Computed values

We ran r2SCAN meta-GGA on In5 Ni1 Zr1 (space group P4/mmm) and found that its heat of formation is -0.23 eV/atom. When Al1 Co8 Nb3 (space group R3m) is calculated with r2SCAN meta-GGA, the heat of formation is -0.11 eV/atom. We ran r2SCAN meta-GGA on S6 Se2 V5 (space group C2/m) and found that its heat of formation is -1.15 eV/atom. When Sr3Ni2Sn4 (space group C2/m) is calculated with r2SCAN meta-GGA, the heat of formation is -0.54 eV/atom.